First-principles data

- TaV3Zn2C2 (P3m1, no. 156): HISS average volume per atom 12.3 A^3/atom
- MgAlAsO (Pca21, no. 29): PBEsol frequency of the highest optical mode at Γ in the computed cell 592.3 1/cm, hole conductivity effective mass (directional harmonic mean) 0.915 m_e
- TiSnTe4 (P3m1): r2SCAN+rVV10 density of states within about 0.2 eV of the Fermi energy 0.426 states/eV per atom
- K2CdBr3Cl (Cm): PBEsol+D3 (remark: doubtful: it includes the strain energy of another functional's geometry) formation energy referenced to the C2/m phases of K2CdBr4 and K2CdCl4 5.682 meV atom⁻¹
- Ti2MoS5Se (Cm): r2SCAN+D3(BJ) minimum optical phonon frequency ω_min at the Γ point (imaginary modes negative) 90.52 1/cm
- As4SeS (P-1, no. 2): HSE06 calculated energy band gap 0.61 eV
- RbO2Cl (Cmcm, no. 63), +1% biaxial strain parallel to (001): r2SCAN+D4 total energy per atom referenced to zero strain 0.524 meV atom⁻¹, mean in-plane normal stress in the tension-positive convention 0.426 GPa
- NbWAu2 (Pmmm): HSE06 density of states within about 0.2 eV of the Fermi energy 0.694 states/eV per atom, average band velocity magnitude at EF 5.343 10⁵ m/s